The Ta_Ga defect in zinc-blende gallium arsenide (charge +1, spin 1/2, about D2d symmetry, nucleus: As with 4 Ga at 2.45 to 2.46 Å, 4.7 Å from the atom with the most spin, mean of 8 alike) was studied in PBEsol on HSE06 geometries (remark: the isotropic part lacks core polarization; in a test radical the isotropic part was over 25% off the all-electron value), where its isotropic ⁷⁵As hyperfine coupling a equals 1.96 MHz and its axial ⁷⁵As hyperfine coupling b (A∥ = a + 2b) equals 0.76 MHz.